Simulation summary

Compound  Case  Method  Remark  Result
Sc/W co-substituted anatase TiO2 with 2 Sc and 1 W on the Ti sublattice per 8 f.u.  minimum-energy configuration among those examined, symmetry P1, at zero applied stress  PBEsol  not checked against measurements  min. optical phonon freq. at Γ (24 atoms/cell, no NAC) 44 cm-1; maximum optical phonon frequency at Γ (24-atom cell, LO–TO splitting neglected) 895 cm-1
SrTiO3 (perovskite, 8 f.u. cell, 1 Zn in place of Sr)  stress-free, space group Amm2  PBEsol  not checked against measurements  min. optical phonon freq. at Γ (40 atoms/cell, no NAC) 44 cm-1; maximum optical phonon frequency at Γ (40-atom cell, LO–TO splitting neglected) 818 cm-1
rutile modification of TiO2  -2% biaxially strained (111) film, Cm structure  PBEsol  not checked against measurements; its symmetry isn't settled  min. optical phonon freq. at Γ (24 atoms/cell, no NAC) 11 cm-1; maximum optical phonon frequency at Γ (24-atom cell, LO–TO splitting neglected) 830 cm-1
(Al, Ta) co-doped BaTiO3 perovskite (1 Al and 1 Ta on Ti sites per 8 f.u.)  stress-free Cm structure, most stable atomic arrangement found  PBEsol  not checked against measurements  min. optical phonon freq. at Γ (40 atoms/cell, no NAC) 97 cm-1; maximum optical phonon frequency at Γ (40-atom cell, LO–TO splitting neglected) 805 cm-1
(La, Na) co-doped SrTiO3 perovskite (1 La and 1 Na on Sr sites per 4 f.u.)  minimum-energy configuration among those examined, symmetry P1, at zero applied stress  PBEsol  not checked against measurements  min. optical phonon freq. at Γ (20 atoms/cell, no NAC) 34 cm-1; maximum optical phonon frequency at Γ (20-atom cell, LO–TO splitting neglected) 818 cm-1
rutile TiO2 with 1 Ti replaced by Al and 1 interstitial hydrogen in a supercell of 8 formula units  film orientation: (110), in-plane lattice: clamped to MoO2, space group: P1, configuration: lowest in energy found  PBEsol  not checked against measurements  min. optical phonon freq. at Γ (25 atoms/cell, no NAC) 82 cm-1; maximum optical phonon frequency at Γ (25-atom cell, LO–TO splitting neglected) 3385 cm-1
CaZrO3 in its perovskite form  coherently strained (111) film, biaxial ε_∥ = -2%, P21/c symmetry  PBEsol  not checked against measurements  min. optical phonon freq. at Γ (20 atoms/cell, no NAC) 92 cm-1; maximum optical phonon frequency at Γ (20-atom cell, LO–TO splitting neglected) 773 cm-1
rutile TiO2 codoped with 1 Bi_Ti and 1 Ta_Ti per 8 f.u.  stress-free Cm structure, most stable atomic arrangement found  PBEsol  not checked against measurements  min. optical phonon freq. at Γ (24 atoms/cell, no NAC) 50 cm-1; maximum optical phonon frequency at Γ (24-atom cell, LO–TO splitting neglected) 811 cm-1
Sr2TiO4:Sn (Ruddlesden-Popper structure, 2 Sn in place of Ti per 4 f.u.)  space group P21/c, lowest-energy configuration sampled, fully relaxed at zero pressure  PBEsol  not checked against measurements  min. optical phonon freq. at Γ (28 atoms/cell, no NAC) 65 cm-1; maximum optical phonon frequency at Γ (28-atom cell, LO–TO splitting neglected) 784 cm-1
rutile modification of TiO2  (100) epitaxy on WO2, misfit fully accommodated elastically, film symmetry C2  PBEsol  not checked against measurements  min. optical phonon freq. at Γ (24 atoms/cell, no NAC) 52 cm-1; maximum optical phonon frequency at Γ (24-atom cell, LO–TO splitting neglected) 795 cm-1
Al-substituted rutile TiO2 (8-f.u. supercell, 2 Al_Ti, 1 oxygen vacancy)  epitaxial (001) film at a biaxial strain of -1%, most stable of the arrangements tested, Cm phase  PBEsol  not checked against measurements  min. optical phonon freq. at Γ (23 atoms/cell, no NAC) 91 cm-1; maximum optical phonon frequency at Γ (23-atom cell, LO–TO splitting neglected) 856 cm-1
perovskite SrTiO3 with 1 Ti replaced by Nb and 1 O by N in a supercell of 4 formula units  minimum-energy configuration among those examined, symmetry P1, at zero applied stress  PBEsol  not checked against measurements  min. optical phonon freq. at Γ (20 atoms/cell, no NAC) 41 cm-1; maximum optical phonon frequency at Γ (20-atom cell, LO–TO splitting neglected) 900 cm-1